DFT results

Compound  Case  Method  Remark  Energy to dissolve NaCl-structure SrO in the host and precipitate monoclinic ZrO$_2$ [eV per Sr]
free-standing ZrO$_2$ slab (parent phase: tetragonal P42/nmc, orientation: (101), cation layers: 6)  indexed to 3.6 Å × 3.6 Å × 5.2 Å, 2 H$_2$O adsorbed on either face, 1 Sr for Zr with 1 O vacancy per 45 Å² of cell area, dopants mid-slab  one-shot HSE06 on r2SCAN+rVV10 orbitals and geometries  not checked against measurements; includes a rearrangement of a face  0.303